{"formula": "cubic Mg3ZnO4", "sg": "No. 221", "case": "+2% biaxial strain in the (001) plane", "xc": "rigid-ion Morse (force field)", "E_strained − E_unstrained [meV atom⁻¹]": 7.049, "mean biaxial stress (tension positive) [GPa]": 5.683}